| formula | space group | functional | result |
|---|---|---|---|
| monoclinic Al₂Li₂O₁₂Si₃Ti | #4 | r2SCAN | formation energy -3.04 eV/atom |
| tetragonal AlS₂Tl | #122 | r2SCAN | volume 25.2 Å³/atom |
| orthorhombic F₄K₂O₃W | #36 | HSE06 | calculated least direct gap 5.22 eV; calculated band gap with spin-orbit coupling 5.17 eV |
| LiPd2ScTe2 | P-4m2 | r2SCAN+rVV10 | bulk modulus 82 GPa |